Simulation summary

1. (1 0 0)-oriented rock-salt ScP surface: r²SCAN+rVV10 surface energy 1.01 J m⁻²
2. Hf4C3P (R-3m), (01-18) surface: r2SCAN surface energy 1.49 J m⁻²
3. Sr5Ga6O14 (P21/c), Zr on Sr's site: r²SCAN, against HSE06's band edges donor depth below E_c 1.16 eV, min(E_T − E_V, E_C − E_T) for the deepest defect level 1.16 eV
4. LiHgAsO4 (I-4): r2SCAN (remark: or more) vertical energy gap from the conduction band edge to the next band up 5.00 eV
5. tetragonal NbMo₂O₆ (P4₂/mnm): r2SCAN cell volume per atom 11.5 A^3/atom
6. (101̄0)-oriented hexagonal Ti₂Nb₂GaC₃ surface (P6₃/mmc): r2SCAN surface energy 1.91 J m⁻²
7. tetragonal Fe₂Ni₃ (I4/mmm): r2SCAN compression modulus 200 GPa
8. (0 0 1)-oriented monoclinic SrGa₄O₇ surface (C2/c): r2SCAN surface energy 1.16 J m⁻²
9. (0001)-oriented trigonal KBa₂Pt surface (P3̄m1): RPBE (remark: relaxed again to a volume 9% larger than its try's) ΔE_ads(OH) at the RPBE level -1.51 eV, ΔE_ads(OOH) at the RPBE level 1.84 eV, DFT-RPBE adsorption energy of OH relative to that of OOH -3.351 eV
10. La5CuBi3 (P63/mcm), (10-10) surface: r2SCAN work function 3.54 eV
11. monoclinic Ag₂CdGeTeSe₃ (Cm): r²SCAN+rVV10 cell volume per atom 27.3 A^3/atom
12. ZrSi2-type HfSi₂, H in an interstitial position: PBEsol E_b of one added H atom -0.92 eV, volume occupied by a single inserted H atom 3.1 Å3, M_tot(host cell + one H atom) − M_tot(host cell) 0.00 μB
13. Tl2BiSbTe4 (P2/m), (001) surface: r²SCAN+rVV10 surface energy 0.32 J m⁻²
14. Fe5GeB2 (I4/mcm): r2SCAN cell volume per atom 10.3 A^3/atom
15. LiMnO2 (Pmmn): r²SCAN+U calculated bandgap 1.86 eV
16. tetragonal ZrTaSi (I4/mmm): PBEsol formation energy from the elements -0.77 eV per atom